First-principles data

According to MACE-MPA-0 (machine-learned potential), CdZnO₄ [P2₁/c, monoclinic] has a shear modulus (Hill average) of 40.21 GPa, a Young's modulus (Hill average) of 109.0 GPa, a highest zone-centre vibration of the computed cell of 750.2 cm⁻¹, an energy of mixing from ZnO2 and CdO2 in the Pa-3 structure of 20.25 meV/atom, a Poisson's ratio (Hill average) of 0.356 and a longitudinal speed of sound in a polycrystal of 5.567 km/s.